ordered Mg0.75Cd0.25 in Pm-3m, no. 221; r2SCAN (remark: doubtful); mean magnitude of the group velocity on the Fermi surface: 10.70 10⁵ m/s
Zr8CuRuRh2 in I4/mmm, no. 139; PET-OMAD-S (machine-learned potential); shear modulus (VRH average): 50.44 GPa; isotropic Young's modulus in the Voigt–Reuss–Hill (VRH) scheme: 133.6 GPa; maximum zone-centre phonon frequency ω_max of the modelled cell: 225.6 1/cm; alloy formation enthalpy from the P4/mmm parent compounds Zr4RuRh and Zr4CuRh: -0.275 meV/atom; νH: 0.324; longitudinal sound velocity vl (polycrystalline): 4.868 km s⁻¹
ZnGa2Se2Te2 in P1, no. 1; DD-r2SCANH; calculated band-gap energy: 2.28 eV
ordered Sn0.5Ge0.5 in Pmna, no. 53; r2SCAN; cell volume per atom: 28.7 Å³ per atom